Computed values

The (112) surface of NiSnGe2As4 [I-42m] was studied in RPBE (remark: relaxed again to a volume 13% larger than its try's), where its adsorption energy of H by RPBE equals -0.16 eV.
Within RPBE, the (102) tetragonal ZnCdPt2 surface [No. 123] is found to have an adsorption energy of H by RPBE of -0.33 eV, an adsorption energy of S by RPBE of -0.92 eV and an adsorption energy of H less that of S by RPBE of 0.58 eV.
Within RPBE, the (001) orthorhombic CdPt2Ti surface [No. 59] is found to have an adsorption energy of H by RPBE of -0.08 eV.
the (01-12) rhombohedral NiCuO2 surface [No. 166] was studied in RPBE, where its adsorption energy of H by RPBE equals -0.54 eV, its adsorption energy of OH by RPBE equals 1.12 eV and its adsorption energy of H less that of OH by RPBE equals -1.66 eV.